According to Boltzmann transport with scattering in proportion to the density of states (r²SCAN's bands fitted to HSE06's, with spin-orbit coupling), Ag3 Sb1 Te4 in No. 121 (temperature: 300, bands: hse06) has a Seebeck coefficient α (no doping, 300 K, 1/τ ∝ DOS) of -32 μV K⁻¹.